Simulation summary

With GGA-PBE, we obtain for Mg-site Ga (Ga_Mg) (site 1 of 3) in Mg5Zn2O7 (I4/mmm) (10% Ga doping) (remark: doubtful) a total spin moment per cell of 0.119 μB and a highest spin moment of any atom of 0.049 μB.

Calculations on the (0001) surface plane of phenacite-type germanium(IV) nitride (film 7.8 angstroms in thickness) with revTPSS (remark: doubtful: it includes the strain energy of another functional's geometry) yield a surface energy of 2.01 J m-2.

With HSE06@PBE, we obtain for neutral S on the Se site (S_Se) in ordered ZnTe0.5Se0.25S0.25 (P-42m) (supercell size: 32 atoms) a calculated largest gap near EF of 1.829 eV and a calculated electronic gap between occupied and empty levels of 1.829 eV.

With DFT-LDA, we obtain for neutral W on the Mo site (W_Mo) (site 2 of 5) in ordered W0.375Mo0.625N (Pm) (32-atom supercell, referenced to the pure elements) an energy of formation of 0.53 eV.